At the AM05 level, B1 sodium hydride (+1% biaxial strain parallel to (001), zero out-of-plane strain) shows a calculated smallest direct gap of 4.528 eV.